ZrAgCuSn (No. 216) / HSE06 / lowest optical phonon at the zone centre (negative if imaginary) 112.6 cm⁻¹
SrCu2SiSe4 (No. 121) / PBEsol / lowest optical phonon at the zone centre (negative if imaginary) 30.70 cm⁻¹
RbBrF (No. 139) / PBEsol / lowest optical phonon at the zone centre (negative if imaginary) 43.10 cm⁻¹ / mean electronic relative permittivity 2.864 / long-wavelength refractive index (mean over directions) 1.692 / birefringence (extraordinary less ordinary index) 0.436
ScCuGa2 (No. 166) / PET-MAD-S 1.6 (machine-learned potential) / lowest optical phonon at the zone centre (negative if imaginary) 109.9 cm⁻¹